Task: estimate the AM05 result for the (001) surface of Na3NbSe4 (space group I-43m) (7.4 Å film).
Answer: calculated band gap Eg 1.75 eV

Task: estimate the HSEsol+SOC result for GaNi₂La₂ (space group Cmmm).
Answer: calculated band gap Eg 0.00 eV

Q: What does DFT (r2SCAN) give for Ba₂Ge₂As₃P (space group C2)?
A: The calculated band gap Eg is 0.47 eV.

Q: What does vdW-DF2 give for the BiUTe (100) surface (space group P4/nmm) (thickness t = 6.5 Å)?
A: The calculated band gap Eg is 0.00 eV.

Q: What does HSE12+SOC give for AgPtY (space group P2₁/m)?
A: The calculated band gap Eg is 0.00 eV.

Task: estimate the TM result for a freestanding sheet of SnZrSe₄ (space group Pmn2₁) (1L).
Answer: calculated band gap Eg 0.00 eV

Task: estimate the DFT (r2SCAN) result for the (0001) surface of TaCo3 (space group P63/mmc) (4.1 Å film).
Answer: calculated band gap Eg 0.00 eV

Q: What does hybrid DFT (HSE06) give for In₂AlN₂P (space group Imm2)?
A: The calculated band gap Eg is 0.77 eV.

Q: What does hybrid DFT (HSE06) give for the Al₂ScSi₂ (101̄1) surface (space group P3̄m1) (thickness t = 9.3 Å)?
A: The calculated band gap Eg is 0.00 eV.

Task: estimate the hybrid DFT (HSE06) result for ZrAg₃Se₄ (space group Fmm2).
Answer: calculated band gap Eg 0.00 eV

Q: What does hybrid DFT (HSE06) give for AgCu5 (space group Amm2)?
A: The calculated band gap Eg is 0.00 eV.

Q: What does LDA (VWN) give for a freestanding sheet of CdCa₂I₆ (space group C2/m) (3 layers thick)?
A: The calculated band gap Eg is 2.44 eV.

Task: estimate the hybrid DFT (HSE06) result for the Rh₃BSn (100) surface (space group I4/mcm) (thickness t = 11.4 Å).
Answer: calculated band gap Eg 0.00 eV

Task: estimate the hybrid DFT (HSE06) result for the (10-11) surface of MgRh2Bi4 (space group R-3m) (3.9 Å film).
Answer: calculated band gap Eg 0.00 eV

Q: What does HSE12 give for Ni₂TiHfSi₂ (space group R3m)?
A: The calculated band gap Eg is 1.04 eV.

Task: estimate the AM05 result for the PdLa₂O₂ (100) surface (space group I4/mmm) (thickness t = 3.9 Å).
Answer: calculated band gap Eg 1.38 eV

Task: estimate the PBEsol+DMFT result for Rh₂SrAs₂ (space group I4/mmm).
Answer: calculated band gap Eg 0.00 eV

Q: What does hybrid DFT (HSE06) give for AcLi₂RbSb₂ (space group C2/m)?
A: The calculated band gap Eg is 1.29 eV.

Q: What does DFT (r2SCAN) give for AgCd₂Au₇ (space group Cm)?
A: The calculated band gap Eg is 0.00 eV.

Task: estimate the GW (G₀W₀@r2SCAN) result for Sr₄SiGe₃F₄ (space group Pm).
Answer: calculated band gap Eg 1.46 eV

Q: What does PBEsol+DMFT give for the Cr₅V₄ (110) surface (space group I4/mmm) (thickness t = 6.1 Å)?
A: The calculated band gap Eg is 0.00 eV.

Task: estimate the DFT-PBEsol result for the Ir₄La₈Ba (110) surface (space group C2/m) (thickness t = 4.1 Å).
Answer: calculated band gap Eg 0.00 eV

Q: What does mTASK give for Ag3AsS4 (space group Pmn21)?
A: The calculated band gap Eg is 1.48 eV.

Q: What does hybrid DFT (HSE06) give for the Ga₃Co₂Ti₃ (101̄0) surface (space group P6̄2m) (thickness t = 5.7 Å)?
A: The calculated band gap Eg is 0.00 eV.